We ran r²SCAN+rVV10 on the band of the antisymmetric C-H stretch of CH2 bonded to C and O (mixed with the antisymmetric C-H stretch of CH3 bonded to C; one mode per cell) at the reacting site after the step O-H* + SiMe3(OEt) → O-SiMe2(OEt)* + CH4 on amorphous SiO2 with 4.1 OH/nm² (A_cell = 1.5 nm²) (remark: not checked against measurements; one small patch, and a learned potential made the glass; the product may have lower forms) and found that its IR band intensity per simulation cell (electric field along the surface normal) is 2.3 km/mol.

When the band of the antisymmetric C-H stretch of CH3 bonded to N (the lower in wavenumber of 2 such; 4 modes per cell) at the reacting site before the step N-Hf(NH2)(NMe2)2* + NH3 → N-Hf(NH2)2(NMe2)* + HNMe2 (earlier: Hf(NMe2)4 binds at N-H and loses NMe2 as HNMe2, then NH3 replaces the grafted group's NMe2 with NH2, releasing HNMe2) on (0001) face of beta-Si3N4 carrying 6.0 NH2 sites and 6.0 NH sites per nm² (A_cell = 1.5 nm²) is calculated with r²SCAN+rVV10 (remark: not checked against measurements), the IR band intensity per simulation cell (electric field along the surface normal) is 120 km/mol.

When the band of the symmetric Ru-Al stretch of Al bonded to C, O and three Ru (mixed with the skeletal bend at Al bonded to C, O and three Ru; motion of the slab's own bonds; one mode per cell) at the reacting site after the step AlMe2(OiPr) → AlMe(OiPr)* + Me* on bare Ru(0001) (1.0 nm² cell) is calculated with DFT-PBEsol (remark: not checked against measurements; the product may have lower forms), the IR band intensity per simulation cell (electric field along the surface normal) is 4.6 km/mol.

We ran rev-vdW-DF2 on the band of the O-H stretch of weakly hydrogen-bonded OH bonded to Ge and Hf (one mode per cell) at the reacting site after the step O-H* + HfCl4 → O-HfCl3* + HCl on Ge(100)-(2×1), with one OH and one H on each dimer, and every OH on the same side of the row (1.3 nm² cell) (remark: not checked against measurements; the product may have lower forms) and found that its IR band intensity per simulation cell (electric field along the surface normal) is 24 km/mol.

When the band of the N-Hf stretch of Hf bonded to three Cl and N (mixed with the Ti-N stretch of N bonded to Hf and five Ti; one mode per cell) at the reacting site after the step HfCl4 → HfCl3* + Cl* on bare TiN(100) surface (A_cell = 1.2 nm²) is calculated with r²SCAN+rVV10 (remark: not checked against measurements; the product may have lower forms), the IR band intensity per simulation cell (electric field along the surface normal) is 0.2 km/mol.

When the band of the antisymmetric Ru-C stretch of CH bonded to two C and Ru (mixed with the skeletal bend at CH bonded to two C and Ru; 2 modes per cell) at the reacting site after the step RuCp2 → Ru(C5H5)* + C5H5* on bare Rh(111) (1.0 nm² cell) is calculated with rev-vdW-DF2 (remark: not checked against measurements; the product may have lower forms), the IR band intensity per simulation cell (electric field along the surface normal) is 0.0 km/mol.

When the band of the N-C stretch of CH3 bonded to N (one mode per cell) at the reacting site after the step NMe2* → NMe* + CH3* (earlier: NMe2 is adsorbed alone) on clean Mo(110) (A_cell = 1.1 nm²) is calculated with rev-vdW-DF2 (remark: not checked against measurements; the product may have lower forms), the IR band intensity per simulation cell (electric field along the surface normal) is 13 km/mol.

We ran DFT-PBEsol on the band of the Si-O stretch of O bonded to Mo and Si (mixed with the symmetric Mo-O stretch of O bonded to Mo and Si; the higher in wavenumber of 2 such; one mode per cell) at the reacting site after the step O-H* + O-MoO2Cl* → (O)2MoO2* + HCl (earlier: MoO2Cl2 binds at O-H and loses Cl as HCl) on Si(100)-(2×1), with one OH and one H on each dimer, and every OH on the same side of the row (1.2 nm² cell) (remark: not checked against measurements; the product may have lower forms; rough, from few k-points) and found that its in-plane IR intensity per cell (x + y) is 730 km/mol.